First-principles data

## (101)-oriented α-cristobalite SiO2 with a single-silanol surface concentration of 4.9 × 10¹⁴ cm⁻², surface O atom (bonded to Si, and to Zr of the adsorbate; 0.1 Å above the adsorbate-free surface's top heavy atom) beside reacted ZrCp(NMe2)3 (turned into C11H24N3Zr (with H from the slab, on O)), adsorbed at a surface density of 0.61 × 10¹⁴ per cm²
r2SCAN on r2SCAN+rVV10 geometries results
remark: other products may be lower
Bader charge of O (ground state): -1.51 e
Bader charge of O (with the core hole, counting its charge): -0.86 e